Calculated properties

surface step Mo(C2H5)Cl4* + H* → MoCl4* + C2H6* on the (110) face of molybdenum by harmonic transition-state theory on r2SCAN+rVV10//rev-vdW-DF2 (remark: the same calculation in rev-vdW-DF2 missed its lab check on barriers; only an estimate, as no saddle converged; a reactant or product has no intact minimum; further bonds break past the saddle) → base-10 logarithm of the per-site reverse rate constant in s⁻¹ at 300 °C and unit coverages -4.1